DFT results

| Formula | Space group | System | Theory | Remark | ¹¹B isotropic HFCC [MHz] | ¹¹B anisotropic hyperfine constant b (A∥ = a + 2b) [MHz] |
|---|---|---|---|---|---|---|
| h-BN | P63/mmc | C on N's site next to C on N's site, at the measured lattice, charge -1, spin 1/2, about C2v symmetry, nucleus: B with 3 N at 1.43 to 1.46 Å, 2.91 Å from the atom with the most spin, mean of 2 alike | hybrid DFT (HSE06) | in a test radical the isotropic part was over 25% off the all-electron value | -1.47 | 0.41 |